First-principles data

r2SCAN meta-GGA run on trigonal Ta6Au2C3 (space group P-3m1, trigonal) finished: density = 15.78 g/cc, E_hull (compound itself excluded from the hull) = 31 meV per atom, cohesive energy of the solid = 7.53 eV/atom, density of states at the Fermi level = 0.42 per eV per atom
r2SCAN+rVV10 run on rhombohedral BaSr2La2YTe6 (space group R-3m, rhombohedral) finished: density = 5.62 g/cc, E_hull (compound itself excluded from the hull) = 49 meV per atom, cohesive energy of the solid = 4.69 eV/atom, density of states at the Fermi level = 0.28 per eV per atom
r2SCAN meta-GGA run on rhombohedral ordered LaGa0.5Al0.5O3 (space group R-3, rhombohedral), neutral vacancy on the O sublattice, O-rich finished: E_f = 5.92 eV
r2SCAN meta-GGA run on Ca3Cu2Ga9 (space group Immm) finished: net magnetic moment μ = 0.00 μ_B/atom